BC8 silicon by DFT (PBE) => energy relative to the diamond cubic phase 157.6 meV per atom
Sn (space group Ia-3) by PET-MAD-S 1.6 (machine-learned potential) => energy relative to the diamond cubic phase 87.12 meV per atom